Computed values

According to r2SCAN + SOC, NaBO2 (space group R-3c) has a magnitude of the valence-band spin splitting of 0.00 meV, a spin-splitting parameter α of the valence band of 0.00 eV Å, a SOC-induced conduction-band spin splitting of 0.00 meV and a spin-splitting parameter α of the conduction band of 0.00 eV Å.
According to r2SCAN + SOC, SrSn3Te4 (space group P4/mmm) has a magnitude of the valence-band spin splitting of 0.00 meV, a spin-splitting parameter α of the valence band of 0.00 eV Å, a SOC-induced conduction-band spin splitting of 0.00 meV and a spin-splitting parameter α of the conduction band of 0.00 eV Å.
According to r2SCAN + SOC, C10H8N2O4S (space group P-1) has a magnitude of the valence-band spin splitting of 0.00 meV, a spin-splitting parameter α of the valence band of 0.00 eV Å, a SOC-induced conduction-band spin splitting of 0.00 meV and a spin-splitting parameter α of the conduction band of 0.00 eV Å.
According to r2SCAN + SOC, Na2LiAgCl4 (space group Imma) has a magnitude of the valence-band spin splitting of 0.00 meV, a spin-splitting parameter α of the valence band of 0.00 eV Å, a SOC-induced conduction-band spin splitting of 0.00 meV and a spin-splitting parameter α of the conduction band of 0.00 eV Å.
At the r2SCAN + SOC level, C₄H₅CdClN₂O₃ (space group P2₁/c) shows a magnitude of the valence-band spin splitting of 0.00 meV, a spin-splitting parameter α of the valence band of 0.00 eV Å, a SOC-induced conduction-band spin splitting of 0.00 meV and a spin-splitting parameter α of the conduction band of 0.00 eV Å.
At the r2SCAN + SOC level, CsKZrCl₆ (space group P-31c) shows a magnitude of the valence-band spin splitting of 0.00 meV, a spin-splitting parameter α of the valence band of 0.00 eV Å, a SOC-induced conduction-band spin splitting of 0.00 meV and a spin-splitting parameter α of the conduction band of 0.00 eV Å.
At the r2SCAN + SOC level, K₂ZrAs₂O₆ (space group P-3m1) shows a magnitude of the valence-band spin splitting of 0.00 meV, a spin-splitting parameter α of the valence band of 0.00 eV Å, a SOC-induced conduction-band spin splitting of 0.00 meV and a spin-splitting parameter α of the conduction band of 0.00 eV Å.
According to r2SCAN + SOC, C₁₃H₁₁BrO₅ (space group P-1) has a magnitude of the valence-band spin splitting of 0.00 meV, a spin-splitting parameter α of the valence band of 0.00 eV Å, a SOC-induced conduction-band spin splitting of 0.00 meV and a spin-splitting parameter α of the conduction band of 0.00 eV Å.
At the r2SCAN + SOC level, C₁₈H₁₆N₄O (space group C2/c) shows a magnitude of the valence-band spin splitting of 0.00 meV, a spin-splitting parameter α of the valence band of 0.00 eV Å, a SOC-induced conduction-band spin splitting of 0.00 meV and a spin-splitting parameter α of the conduction band of 0.00 eV Å.
At the r2SCAN + SOC level, TlBr₄ (space group C2/m) shows a magnitude of the valence-band spin splitting of 0.00 meV, a spin-splitting parameter α of the valence band of 0.00 eV Å, a SOC-induced conduction-band spin splitting of 0.00 meV and a spin-splitting parameter α of the conduction band of 0.00 eV Å.
At the r2SCAN + SOC level, CdZn3O4 (space group P3m1) shows a magnitude of the valence-band spin splitting of 0.00 meV and a SOC-induced conduction-band spin splitting of 0.00 meV.
At the r2SCAN + SOC level, BaSO4 (space group P21/c) shows a magnitude of the valence-band spin splitting of 0.00 meV, a spin-splitting parameter α of the valence band of 0.00 eV Å, a SOC-induced conduction-band spin splitting of 0.00 meV and a spin-splitting parameter α of the conduction band of 0.00 eV Å.
At the r2SCAN + SOC level, LuBiO3 (space group C2/c) shows a magnitude of the valence-band spin splitting of 0.00 meV, a spin-splitting parameter α of the valence band of 0.00 eV Å, a SOC-induced conduction-band spin splitting of 0.00 meV and a spin-splitting parameter α of the conduction band of 0.00 eV Å.
According to r2SCAN + SOC, BiCuGe2O6 (space group C2/c) has a magnitude of the valence-band spin splitting of 0.00 meV, a spin-splitting parameter α of the valence band of 0.00 eV Å, a SOC-induced conduction-band spin splitting of 0.00 meV and a spin-splitting parameter α of the conduction band of 0.00 eV Å.
At the r2SCAN + SOC level, C₂₀H₁₄BN (space group P2₁) shows a magnitude of the valence-band spin splitting of 0.00 meV and a SOC-induced conduction-band spin splitting of 0.00 meV.
According to r2SCAN + SOC, NaAgZrS3 (space group P21/m) has a magnitude of the valence-band spin splitting of 0.00 meV, a spin-splitting parameter α of the valence band of 0.00 eV Å, a SOC-induced conduction-band spin splitting of 0.00 meV and a spin-splitting parameter α of the conduction band of 0.00 eV Å.
At the r2SCAN + SOC level, FrGaS₂ (space group C2/c) shows a magnitude of the valence-band spin splitting of 0.00 meV, a spin-splitting parameter α of the valence band of 0.00 eV Å, a SOC-induced conduction-band spin splitting of 0.00 meV and a spin-splitting parameter α of the conduction band of 0.00 eV Å.
At the r2SCAN + SOC level, Rb2Ce2MgS6 (space group C2/m) shows a magnitude of the valence-band spin splitting of 0.00 meV, a spin-splitting parameter α of the valence band of 0.00 eV Å, a SOC-induced conduction-band spin splitting of 0.00 meV and a spin-splitting parameter α of the conduction band of 0.00 eV Å.
At the r2SCAN + SOC level, Cs₂SnTe₃O₁₂ (space group R-3m) shows a magnitude of the valence-band spin splitting of 0.00 meV, a spin-splitting parameter α of the valence band of 0.00 eV Å, a SOC-induced conduction-band spin splitting of 0.00 meV and a spin-splitting parameter α of the conduction band of 0.00 eV Å.
According to r2SCAN + SOC, RbNbSi₃O₉ (space group P-6c2) has a magnitude of the valence-band spin splitting of 0.00 meV, a SOC-induced conduction-band spin splitting of 9 meV and a spin-splitting parameter α of the conduction band of 0.06 eV Å.
At the r2SCAN + SOC level, BiInCl₆ (space group C2) shows a magnitude of the valence-band spin splitting of 10 meV and a SOC-induced conduction-band spin splitting of 210 meV.
At the r2SCAN + SOC level, Li8SiO6 (space group P63cm) shows a magnitude of the valence-band spin splitting of 0.00 meV and a SOC-induced conduction-band spin splitting of 0.00 meV.
According to r2SCAN + SOC, Mg₂ScPN₄ (space group Pmn2₁) has a magnitude of the valence-band spin splitting of 5 meV and a SOC-induced conduction-band spin splitting of 0.00 meV.
At the r2SCAN + SOC level, RbCaZnBr₅ (space group C2/c) shows a magnitude of the valence-band spin splitting of 0.00 meV, a spin-splitting parameter α of the valence band of 0.00 eV Å, a SOC-induced conduction-band spin splitting of 0.00 meV and a spin-splitting parameter α of the conduction band of 0.00 eV Å.
According to r2SCAN + SOC, BaAl₄S₇ (space group Pmn2₁) has a magnitude of the valence-band spin splitting of 0.00 meV and a SOC-induced conduction-band spin splitting of 0.00 meV.
At the r2SCAN + SOC level, BaCdF₄ (space group Cmc2₁) shows a magnitude of the valence-band spin splitting of 0.00 meV and a SOC-induced conduction-band spin splitting of 0.00 meV.
According to r2SCAN + SOC, C₈H₃₂Mg₂N₂O₂₄ (space group P-1) has a magnitude of the valence-band spin splitting of 0.00 meV, a spin-splitting parameter α of the valence band of 0.00 eV Å, a SOC-induced conduction-band spin splitting of 0.00 meV and a spin-splitting parameter α of the conduction band of 0.00 eV Å.
According to r2SCAN + SOC, C₂₂H₁₈O₈Zn (space group C2) has a magnitude of the valence-band spin splitting of 0.00 meV and a SOC-induced conduction-band spin splitting of 0.00 meV.
According to r2SCAN + SOC, Rb₂Tl₃InBr₆ (space group C2/m) has a magnitude of the valence-band spin splitting of 0.00 meV, a spin-splitting parameter α of the valence band of 0.00 eV Å, a SOC-induced conduction-band spin splitting of 0.00 meV and a spin-splitting parameter α of the conduction band of 0.00 eV Å.
At the r2SCAN + SOC level, CsAsIF₃ (space group C2/m) shows a magnitude of the valence-band spin splitting of 0.00 meV, a spin-splitting parameter α of the valence band of 0.00 eV Å, a SOC-induced conduction-band spin splitting of 0.00 meV and a spin-splitting parameter α of the conduction band of 0.00 eV Å.
At the r2SCAN + SOC level, Ba₂Ag₈S₇ (space group Pmn2₁) shows a magnitude of the valence-band spin splitting of 0.00 meV and a SOC-induced conduction-band spin splitting of 0.00 meV.
According to r2SCAN + SOC, SrCu2S2 (space group Pnma) has a magnitude of the valence-band spin splitting of 0.00 meV, a spin-splitting parameter α of the valence band of 0.00 eV Å, a SOC-induced conduction-band spin splitting of 0.00 meV and a spin-splitting parameter α of the conduction band of 0.00 eV Å.